{"compound": "Ta6O", "space_group": "C2/m", "system": "P = 9 GPa", "method": "r²SCAN", "DOS near EF (about ±0.4 eV) [states/eV per atom]": 0.577}
{"compound": "FeRu3", "space_group": "I4/mmm", "method": "BEEF-vdW", "DOS near EF (about ±0.4 eV) [states/eV per atom]": 1.258, "maximum atom-resolved spin moment [μB]": 2.280, "magnetocrystalline anisotropy per atom (positive favours an easy axis over an easy plane) [meV per atom]": 0.069, "magnetocrystalline anisotropy energy density (positive for an easy axis) [MJ/m³]": 0.825, "orbital contribution to the magnetic moment of the most magnetic element [μB]": 0.065}
{"compound": "YSn3N4", "space_group": "P63/mmc", "method": "optB88-vdW", "DOS near EF (about ±0.4 eV) [states/eV per atom]": 0.119}
{"compound": "Co6Pt2SiGe3", "space_group": "P3m1", "method": "r²SCAN", "DOS near EF (about ±0.4 eV) [states/eV per atom]": 0.722, "spin polarisation of the electronic states near the Fermi level [%]": -36.86, "maximum atom-resolved spin moment [μB]": 1.334}
{"compound": "TaMo2", "space_group": "P6_3/mmc", "system": "using the TaCr2 cell parameters", "method": "r²SCAN", "DOS near EF (about ±0.4 eV) [states/eV per atom]": 0.841}
{"compound": "FeSnPb", "space_group": "Ima2", "system": "ferromagnetic", "method": "r2SCAN+rVV10", "DOS near EF (about ±0.4 eV) [states/eV per atom]": 0.574, "spin polarisation of the electronic states near the Fermi level [%]": -35.50, "maximum atom-resolved spin moment [μB]": 2.943}
{"compound": "Y6RuO12", "space_group": "R-3", "method": "PBEsol", "DOS near EF (about ±0.4 eV) [states/eV per atom]": 0.246, "spin polarisation of the electronic states near the Fermi level [%]": 80.17, "maximum atom-resolved spin moment [μB]": 1.317}
{"compound": "C12H12Cl4AuN2", "space_group": "P-1", "method": "rVV10", "DOS near EF (about ±0.4 eV) [states/eV per atom]": 0.112}
{"compound": "V4Se7S", "space_group": "P3m1", "system": "spin-restricted", "method": "LDA", "DOS near EF (about ±0.4 eV) [states/eV per atom]": 0.683}
{"compound": "LuFeSi", "space_group": "Pnma", "method": "LDA", "DOS near EF (about ±0.4 eV) [states/eV per atom]": 1.010}
{"compound": "HfVPt2Se8", "space_group": "P2/m", "system": "spin-restricted", "method": "rev-vdW-DF2", "DOS near EF (about ±0.4 eV) [states/eV per atom]": 0.494}
{"compound": "TiCoIrAl", "space_group": "P4222", "system": "on the lattice of TiCoNiAl", "method": "HSE06", "DOS near EF (about ±0.4 eV) [states/eV per atom]": 0.197, "spin polarisation of the electronic states near the Fermi level [%]": 89.13, "maximum atom-resolved spin moment [μB]": 1.498}